At the DFT (r2SCAN) level, the (110) surface of chalcopyrite AgInS2 (I-42d) (6.3 Å film) shows a valence band maximum below the vacuum level of 6.08 eV. According to HSE06@PBE, a neutral Se vacancy defect in a sheet of ordered AlTe$_{0.25}$Se$_{0.25}$S$_{0.5}$ (32 atoms per supercell) (remark: doubtful) has a valence band maximum below the vacuum level of 5.66 eV. According to LAK, the layered lithium cobalt oxide(11$\bar{2}$0) surface (#166) (8.4 Å thick) has a valence band maximum below the vacuum level of 4.88 eV. According to DFT (PBE), the (001) surface of GeSiO4 (P21/c) (9.4 Å film) has a valence band maximum below the vacuum level of 7.12 eV. At the AM05 level, the (11-20) surface of Sn2GeSi (R3m) (8.5 Å film, hydrogen-capped) shows a valence band maximum below the vacuum level of 4.34 eV. At the DFT (r2SCAN) level, the Al$_4$PAs$_2$Sb(11-20) surface (No. 156) (slab thickness = 6.1 Å) shows a valence band maximum below the vacuum level of 5.41 eV. At the WC level, neutral $\mathrm{V_{O}}$ (4-fold site) in a sheet of HAlO$_2$ (32-atom supercell) (remark: doubtful) shows a valence band maximum below the vacuum level of 3.55 eV. According to DFT (PBEsol), the YScInN$_3$(1 1 0) surface (No. 107) (slab thickness = 9.5 Å) has a valence band maximum below the vacuum level of 3.80 eV. At the DFT (r2SCAN) level, the C(1 1 1) surface (No. 227) (H-terminated 22.6 Å slab) shows a valence band maximum below the vacuum level of 3.40 eV. At the DFT (PBE) level, the (010) surface of Cu2ClBr (Pmc21) (6.6 Å film) shows a valence band maximum below the vacuum level of 4.49 eV. At the AM05 level, the CuTaS$_3$(0 0 1) surface (No. 62) (slab thickness = 11.7 Å) shows a valence band maximum below the vacuum level of 5.43 eV. According to DFT (PBE), a (010) slab of SrCaH$_4$ (~14 Å thick, indexed on the ordered crystal's axes, outermost H replaced by F) has a valence band maximum below the vacuum level of 4.05 eV.